r²SCAN+rVV10 run on silicon (111) surface terminated with one CH3 group per outermost atom, band of the umbrella of CH3 bonded to Si (9 modes per cell), 1.2 nm² cell finished: harmonic wavenumber (intensity-weighted mean) = 1269 cm-1, harmonic wavenumber with D in place of H = 982 cm-1
GGA-PBEsol run on low-cristobalite SiO2(101) (NH2 coverage: 4.9 nm⁻²), band of the N-C stretch of CH3 bonded to N (mixed with the C-C stretch of CH3 bonded to C; the lower in wavenumber of 2 such; one mode per cell) at the reacting site after the step N-H* + Hf(NEtMe)4 → N-Hf(NEtMe)3* + HNEtMe, 1.6 nm² cell (remark: such values missed their lab check in r2SCAN+rVV10; one of several forms of this termination; the product may have lower forms) finished: harmonic wavenumber = 982 cm-1
GGA-PBEsol run on hydrogen-terminated Si-face 4H-SiC(0001) surface (one H on each surface Si), band of the symmetric Mo-O stretch of O bonded to Mo (one mode per cell) at the reacting site after the step Si-H* + MoO2Cl2 → Si-MoO2Cl* + HCl, 1.0 nm² cell (remark: the product may have lower forms) finished: harmonic wavenumber = 1012 cm-1
GGA-PBEsol run on hydroxylated α-Al2O3(0001), with 15.3 bridging OH per nm², band of the symmetric C-H stretch of CH3 bonded to N (2 modes per cell) at the reacting site after the step O-H* + SiMe2(NMe2)2 → O-SiMe2(NMe2)* + HNMe2, 1.4 nm² cell (remark: such values missed their lab check in r2SCAN+rVV10; the product may have lower forms) finished: harmonic wavenumber (intensity-weighted mean) = 2867 cm-1